Calculated properties

PH3 adsorbed on Si0.5Ge0.5(100)-(2×1), with one Cl on each dimer atom, coverage 0.82 per nm², intact
functional: ωB97M-V//r²SCAN+rVV10
remark: not checked against measurements; one random arrangement of the alloy
adsorbate binding energy Eb (more negative = stronger binding): -0.17 eV

RuCp2 adsorbed on fluorinated rutile TiO2(110), with 5.2 terminal F and 5.2 bridging F per nm², non-dissociative adsorption, θ = 0.87 nm⁻²
functional: RPBE-D3//r²SCAN+rVV10
remark: not checked against measurements; the gap nearly closes, so it's sensitive to the cell and method; depends on the slab's thickness; the surface is metastable, as it has a lower form
adsorbate binding energy Eb (more negative = stronger binding): -1.08 eV

In-Ga-Zn oxide (amorphous, 10:1:1 metal atomic ratio), O atom (bonded to 2 In, 1 Ga and 1 Zn at 1.89 to 2.26 Å), pristine, quenched model 2
functional: r²SCAN with semicore states
remark: such values missed their lab check; a learned potential made the glass
¹⁷O quadrupolar coupling constant C_Q: 2.25 MHz

freestanding (101)-oriented HfO2 thin film 8 cation layers thick, cut from the ferroelectric orthorhombic Pca2_1 phase, polarization along c, fluorine substituted for oxygen 2:1 on both surfaces, 1 O replaced per surface per 36 Å² cell
functional: r²SCAN+rVV10
remark: not checked against measurements; it may have no barrier to the lower form; only metastable
(d_1,2 − d_bulk)/d_bulk for cation planes numbered from the +P face: -16.0 %
(d_2,3 − d_bulk)/d_bulk for cation planes numbered from the +P face: 5.8 %
(d_3,4 − d_bulk)/d_bulk for cation planes numbered from the +P face: -0.6 %
(d_4,5 − d_bulk)/d_bulk for cation planes numbered from the +P face: 2.4 %
(d_5,6 − d_bulk)/d_bulk for cation planes numbered from the +P face: 0.8 %
(d_6,7 − d_bulk)/d_bulk for cation planes numbered from the +P face: 6.1 %

Ru(cyclo[C(CHCH3)CHCHCHCHCH])(CH2CHCHCH2) adsorbed on Ru(0001)
functional: rev-vdW-DF2
d_min(Ru_ads-Ru_surf): 2.33 Å
shortest interfacial C–Ru bond, adsorbate C to surface Ru: 2.15 Å
longest intra-adsorbate Ru-C bond length: 2.23 Å
maximum C-C bond length within the adsorbate: 1.53 Å

w-AlN:B with B at 8.33% of cation sites, (0001) epitaxial film, 0% biaxial strain, alloy modeled by one Al44B4N48 SQS
functional: DFT-LDA
remark: the same calculation in r2SCAN+rVV10 missed its lab check
εxx^∞ (x ⊥ c): 4.53
ε∞ (E ∥ c): 4.74

amorphous HfO2 between TiN(001) electrodes with 5.2 more O per nm², O atom (bonded to 5 Ti at 2.05 to 2.23 Å; 0.1 Å from the defect's centre; in the electrode's outer plane) at an N vacancy (in the electrode's outer plane) in a stack
functional: r2SCAN meta-GGA
remark: one small model of the interface; the stack has a lower, rebuilt form; atoms move off their sites
Bader charge on O in the ground state: -1.39 e

V_O defect in amorphous In-Ga-Zn oxide, In/Ga/Zn = 2/1/2, EF − E_CBM = 0, Δμ = 0 with respect to ½O2
functional: HISS
remark: a learned potential made the glass; not checked against measurements
formation energy spread (1σ) over sites at charge +2: 0.75 eV